Within r²SCAN+rVV10, the band of the symmetric S-H stretch of hydrogen-bonded SH2 bonded to Zn (one mode per cell) at the reacting site after the step S-H* + MoO2Cl2 → S-MoO2Cl* + HCl on zinc-blende ZnS(110), with one H2S for each top Zn, a third of them split into SH and H (1.2 nm² cell) (remark: the product may have lower forms; rough for a hydrogen-bonded group) is found to have a ν_anh (Morse estimate) of 2221 cm⁻¹.
An O atom (of a hydroxyl; neighbours Zn at 2.04 Å (which has 4 O), In at 2.15 Å (5 O), In at 2.28 Å (4 O); H at 1.005 Å; 1.01 Å from the defect) at interstitial H (charge -1; as a hydroxyl; nearest metals In at 2.4 Å, In at 2.6 Å, Zn at 2.6 Å, Zn at 2.8 Å and Ga at 2.9 Å) in a-InGaZnO4 cooled at a rate of 270 × 10¹² K/s was studied in HSE06 ΔSCF on r²SCAN geometries (remark: a learned potential made the glass; it may ionize in a larger cell; metals trap two of the electrons, and in HSE06 such forms are almost never as stable as charge +1; includes a lasting rearrangement of the glass; without the cell's charged background, about 0.2 eV higher per unit of positive charge), where its EB(O 1s) − ⟨EB(O 1s, defect-free film)⟩ equals 0.86 eV.
A Cl atom (in a molecule with no bond to the surface; bonded to Si; one of 2 alike) of intact adsorbed SiMe2Cl2 on amorphous SiO2 with 4.1 OH per nm² (coverage 0.69 per nm²) was studied in HSE06 ΔSCF on r²SCAN+rVV10 geometries (remark: its lab check passed, but had no case like this; one small patch, and a learned potential made the glass; the surface is metastable, as it has a lower form), where its BE(Cl 2p3/2) relative to E_vac of the surface prior to adsorption (single-line experimental calibration) equals 205.45 eV.
the reaction Ru(PhEt)(chd)(g) + 16 H2O(g) → Ru(s) + C6H6(g) + 8 CO2(g) + 22 H2(g) (PhEt: ethylbenzene, chd: 1,3-cyclohexadiene) was studied in optB88-vdW//rev-vdW-DF2 (remark: this method missed its lab check, putting depositions too far uphill), where its ZPE-uncorrected reaction energy (electronic energies only) equals 6.45 eV, its ΔrG at 200 °C, pi = 1 bar for every gas equals -4.87 eV, its ΔrG at 300 °C, pi = 1 bar for every gas equals -6.40 eV and its ΔrG at 400 °C, pi = 1 bar for every gas equals -8.00 eV.